underdense amorphous InGaZnO4 of density 5.53 g/cm³, Ga atom (with a share of the trapped electrons; neighbours O at 1.89, 1.89 and 1.91 Å; nearest metal In at 2.73 Å; 1.66 Å from the defect) at an O vacancy (charge 0; the missing O was bonded to 2 In and 1 Ga; nearest metals In at 1.5 Å, Ga at 1.7 Å, In at 2.5 Å, Zn at 3.2 Å and In at 3.5 Å) by HSE06 on r²SCAN geometries (remark: such values missed their lab check; a learned potential made the glass) -> ⁷¹Ga C_Q 21.3 MHz, EFG asymmetry parameter η 0.48